Calculated properties

γ-TiAl [P4/mmm], +1.2% biaxial strain in the (100) plane
functional: MEAM (force field)
lowest optical phonon frequency at Γ (imaginary shown as negative): 223.9 cm-1

MgCdZnSe3 [P3m1, #156]
functional: MACE-MPA-0 (machine-learned potential)
lowest optical phonon frequency at Γ (imaginary shown as negative): 35.40 cm-1

KAu2BN2 [I4/mmm, #139]
functional: PET-OMAD-S (machine-learned potential)
remark: without LO-TO splitting
highest phonon wavenumber at q = 0 (without LO–TO splitting): 1658 cm-1

Zr5C2N3 [R-3m, #166]
functional: PET-OMAD-S (machine-learned potential)
formation enthalpy: -1.61 eV/atom

InBN2 [R3m, #160]
functional: MACE-MPA-0 (machine-learned potential)
lowest optical phonon frequency at Γ (imaginary shown as negative): 180.2 cm-1

rutile tungsten dioxide
functional: LAK
density of states within about 0.2 eV of the Fermi energy: 0.323 states/eV per atom

Cu6FeGeS8 [F-43m, #216]
functional: SCAN
density of states within about 0.4 eV of the Fermi energy: 0.422 states/eV per atom
spin polarisation near the Fermi level: 31.19 %
largest local spin magnetic moment μ_spin: 3.193 μ_B

AlB2N2P [P3m1, #156]
functional: MACE-MPA-0 (machine-learned potential)
single-crystal elastic constant C44: 87.16 GPa
Poisson's ratio (Voigt–Reuss–Hill average): 0.296
empirically predicted hardness HV: 13.90 GPa
polycrystalline longitudinal sound velocity: 10.01 km s⁻¹
transverse acoustic velocity vT in polycrystalline form: 5.390 km s⁻¹
Debye temperature derived from elastic moduli: 848.9 K